First-principles data

compound & space group & theory & result \\
\hline
Na2WTe4O12 & C2/c & DFT-r2SCAN & C46 -9.2 GPa \\
OsP$_{3}$O$_{9}$ & P$\bar{1}$, no. 2 & DFT-r2SCAN & atomic volume 14 Å³ per atom \\